formula; symmetry; method; result
Ca₂MgPtAl₃Ge₂; #38; r²SCAN; "number of electrons in occupied 5d states per Pt atom 9.1; mean energy of the filled platinum 5d states measured from the Fermi level -3.71 eV; number of electrons in occupied 3p states per Al atom 2.4; mean energy of the filled aluminum 3p states measured from the Fermi level -3.31 eV; number of electrons in occupied 4s states per Ge atom 1.5; mean energy of the filled germanium 4s states measured from the Fermi level -8.33 eV"
Sr₂LaInN; #123; r2SCAN+rVV10; "number of electrons in occupied 5p states per In atom 3.0; mean energy of the filled indium 5p states measured from the Fermi level -0.80 eV; number of electrons in occupied 2p states per N atom 4.4; mean energy of the filled nitrogen 2p states measured from the Fermi level -2.17 eV"